rock-salt lead selenide (Fm3̄m), Fᵢ center / r²SCAN+rVV10 with HSE06 band edges (remark: a lower state may be missing; this method missed its lab check) / highest stable charge 0.00 e / lowest stable charge -1 e
Ga₃AlP₄ (P4̄3m), B(P) center, alloy with an ordered atomic arrangement / hybrid DFT (HSE06) / highest stable charge 0.00 e / lowest stable charge -2 e
InAl3P4 (P-43m), W on Al's site, an ordered alloy / DD-RSH-CAM (remark: a charge may not be stable) / highest stable charge 2 e
anatase titanium dioxide (I4₁/amd), Ca(Ti) center / r²SCAN with HSE06 band edges (remark: a further charge may be stable) / highest stable charge 0.00 e